DFT-r2SCAN gives the Mg interstitial in Ta₄N₃ (I4/mmm) (ordered-vacancy NaCl-type structure) a net Bader charge of magnesium of 1.50 e, a magnetic moment on the Mg atom of 0 μ_B, a defect relaxation volume of 15.4 Å³, a minimum Mg-N distance of 2.23 Å and a minimum Mg-Ta distance of 2.31 Å.

DFT-r2SCAN predicts that Mg migration by the vacancy mechanism in ZrC (Fm-3m) (on Zr's site, paired with a vacancy of Zr) has a Bader charge on Mg in the most stable configuration of 1.62 e, a local magnetic moment on Mg in the most stable configuration of 0 μ_B, a relaxation volume Ω_rel of the lowest-energy state of -3.1 Å³ and a shortest Mg-C distance in the lowest-energy state of 2.29 Å.

DFT-r2SCAN gives the B-vacancy pair (B_{Mg}–V_{Mg}) in MgO (charge -1, atom: Mg with 6 O at 2.02 to 2.53 Å, 3.9 Å from the defect) a ground-state q_Bader(Mg) of 1.66 e and a change in Mg Bader charge relative to the perfect crystal of -0.01 e.

DFT-r2SCAN gives Mg_Ti in a-Ti₃₈B₂₅N₃₇ (unweighted average over sites) (remark: a learned potential made the glass) a Mg Bader charge of 1.69 e, a V_Bader(Mg) of 4.9 Å³, a local magnetic moment of Mg of 0 μ_B and a nearest-neighbour distance from Mg of 2.05 Å.

DFT-r2SCAN gives Mg_Ru in a-Ru₇₂B₂₈ (unweighted average over sites) (remark: a learned potential made the glass) a Mg Bader charge of 1.61 e, a V_Bader(Mg) of 4.7 Å³, a local magnetic moment of Mg of 0 μ_B and a nearest-neighbour distance from Mg of 2.34 Å.

DFT-r2SCAN predicts that substitutional Mg on the Si site in TiSi₂ (Cmcm) (most favorable crystallographically distinct site) has a net Bader charge of magnesium of 1.54 e, a magnetic moment on the Mg atom of 0 μ_B, a defect relaxation volume of 5.8 Å³, a minimum Mg-Si distance of 2.57 Å and a minimum Mg-Ti distance of 2.75 Å.

DFT-r2SCAN gives an added Mg atom in TiTaN2 (I41/amd) (an ordered alloy, having taken the site of one Ti, which it pushed off) a net Bader charge of magnesium of 1.73 e, a magnetic moment on the Mg atom of 0 μ_B, a defect relaxation volume of 22.3 Å³ and a minimum Mg-N distance of 2.13 Å.

DFT-r2SCAN gives the F-Mg pair (F_{N}–Mg_{Ga}) in GaN (charge -1, atom: Mg with 1 F at 1.91 Å and 3 N at 2.00 to 2.02 Å, part of the defect) a ground-state q_Bader(Mg) of 1.63 e.